Simulation summary

Calculations on Ru(101̄5)-adsorbed SiH₂N(C(CH₃)(NCH₃))(CH₃) with r2SCAN+rVV10//rev-vdW-DF2 (remark: the same calculation in rev-vdW-DF2 missed its lab check; some starts fell apart, so it may be short-lived) yield a reaction energy of formation from gaseous CH₄, NH₃, SiH₄ and H₂ of 0.06 eV.
With r2SCAN+rVV10//rev-vdW-DF2, we obtain for SiI₃/Ti₅Si₃(0001) with mixed Si/Ti termination (remark: the same calculation in rev-vdW-DF2 missed its lab check; run without spin, with rev-vdW-DF2's change with spin added; the program warned about an electronic state; some starts fell apart, so it may be short-lived) a ΔE_form with HI, SiH₄ and H₂ gases as the energy reference of -5.65 eV.